Crystal, Space group, System, Method, Remark, Result, expt.
MgCu2GeSe4, I-42m, -, OFR2, -, enthalpy of formation -0.51 eV per atom, -
InMoHf2, P4/mmm, at 6 GPa, SCAN, -, calculated band gap Eg 0.00 eV, -
TiW2CN2, P3m1, -, HSE, -, compression modulus 360 GPa, -
Sr4CdO5, I4/mmm, -, MACE-MPA-0 (machine-learned potential), -, enthalpy of formation -2.51 eV per atom, -
HfAl3, Pm-3m, at 12 GPa, r²SCAN, -, calculated band gap Eg 0.00 eV, "HfAl3 (I4/mmm) at ambient pressure: band gap = 0 eV (metallic, no gap)"
ZrTaHfSi6, P2, -, PET-OMAD-S (machine-learned potential), without LO-TO splitting, top zone-centre optical mode 366 cm-1, -
BiNaRbKF6, F-43m, on the lattice of KRbNaInF6, HSE, -, lowest Γ-point phonon frequency excluding acoustic modes (imaginary reported as negative) -107.4 cm-1, -
H2HgNCl, Pmma, +1% uniaxial strain along [010], evGW@r²SCAN, -, calculated band gap Eg 5.45 eV, -
Rb6OTe2, P-3m1, -, r²SCAN+D3(BJ)-ATM, -, lowest Γ-point phonon frequency excluding acoustic modes (imaginary reported as negative) 29.42 cm-1; mean electronic dielectric constant ε∞ 3.725; long-wavelength index of refraction (isotropic average) 1.930, -
NaF3, R-3m, -, WC, -, enthalpy of formation -1.30 eV per atom, -
Ta2GaC MAX phase, P63/mmc, -2.4% biaxial strain in the (0001) plane, MS-PBEl, -, atomic volume 13.8 A^3/atom, -
MgCaSrPSb, Cmc21, -, PET-OMAD-S (machine-learned potential), -, enthalpy of formation -1.01 eV per atom, -
Al2Ga3P2Sb3, R3m, -0.5% biaxial strain in the (0001) plane, HSE, without LO-TO splitting, top zone-centre optical mode 392 cm-1, -
ZrLaGe, P4/nmm, -, r²SCAN, -, enthalpy of formation -0.73 eV per atom, -
Sr3PdAl3Ge2, P-62m, on the lattice of Ca3PdAl3Ge2, HLE17, doubtful, density of states within about 0.2 eV of the Fermi energy 0.397 states/eV per atom, -
V3Se, Pm-3n, -, PET-OMat-S (machine-learned potential), -, atomic volume 13.2 A^3/atom, -